With r²SCAN+U, we obtain for NaNiMnO4 (P21/m) an enthalpy of formation of -1.62 eV atom⁻¹.
With r²SCAN+U, we obtain for Co1 Li1 O9 P3 (P2₁2₁2₁) an enthalpy of formation of -2.35 eV atom⁻¹.
Calculations on Tc2N (P63/mmc) with PBEsol yield an enthalpy of formation of -0.25 eV atom⁻¹.
Calculations on B3 C1 N3 (R3m) with r²SCAN yield an enthalpy of formation of -1.05 eV atom⁻¹.
Calculations on the bismuth chloride Bi₂Cl (Pnma) with HSEsol yield an enthalpy of formation of -0.40 eV atom⁻¹.
With PBE, we obtain for sodium bismuth sulfide (R3̄m) an enthalpy of formation of -0.76 eV atom⁻¹.
With r²SCAN+rVV10, we obtain for B1 Na3 P2 (C2/c) an enthalpy of formation of -0.43 eV atom⁻¹.
Calculations on the barium manganese indium oxide Ba₂MnInO₅ (Ima2) with r²SCAN+U yield an enthalpy of formation of -2.43 eV atom⁻¹.
With r²SCAN+rVV10, we obtain for NbTe3Br6 (P1) an enthalpy of formation of -0.63 eV atom⁻¹.
Calculations on KSbS2 (C2/c) with r²SCAN yield an enthalpy of formation of -0.87 eV atom⁻¹.
With HSE06, we obtain for Cu2 Se3 Te1 Y2 (Cm) an enthalpy of formation of -1.36 eV atom⁻¹.
Calculations on Ni3Se4O10Cl2 (C2/m) with r²SCAN yield an enthalpy of formation of -0.93 eV atom⁻¹.
With r²SCAN+rVV10, we obtain for CuSiB6 (R-3m) an enthalpy of formation of 0.10 eV atom⁻¹.
Calculations on Tl4Nb4O13 (R3m) with HSE06 yield an enthalpy of formation of -2.02 eV atom⁻¹.
With r²SCAN, we obtain for Au3 H4 P3 (C2/c) an enthalpy of formation of -0.10 eV atom⁻¹.
With r²SCAN, we obtain for intermetallic TiNi₂ (I4/mmm) an enthalpy of formation of -0.38 eV atom⁻¹.
Calculations on the rhodium iridium silicide Rh₂IrSi₂ (P3̄m1) (spin polarisation off) with PBE yield an enthalpy of formation of -0.74 eV atom⁻¹.
Calculations on Ba1 Fe2 O6 Sb1 (P2₁/m) with r²SCAN yield an enthalpy of formation of -1.90 eV atom⁻¹.
Calculations on tristrontium uranate (P2₁/c) with r²SCANh yield an enthalpy of formation of -3.37 eV atom⁻¹. Experimentally, Sr3UO6 (P21) has a formation enthalpy of -3263.1 kJ/mol (298 K, from dissolution in 6.00 M HNO3, solution calorimetry).
With r²SCAN, we obtain for lanthanum dialuminide (I4₁/amd) an enthalpy of formation of -0.50 eV atom⁻¹. Experimentally, LaAl2 (Fd-3m) has a formation enthalpy of -36.1 kcal/mol (298 K).
With r²SCAN, we obtain for strontium digermanide (P6₃/mmc) an enthalpy of formation of -0.51 eV atom⁻¹.
Calculations on Hf(CN2)2 (I4/mmm) with HSE06 yield an enthalpy of formation of -0.29 eV atom⁻¹.
With r²SCAN, we obtain for the cesium silver gadolinium chloride Cs₂AgGdCl₆ (Fm3̄m) an enthalpy of formation of -2.15 eV atom⁻¹.
With r²SCANh, we obtain for the beryllium scandium gallium sulfide BeScGaS₄ (Pnma) an enthalpy of formation of -1.44 eV atom⁻¹.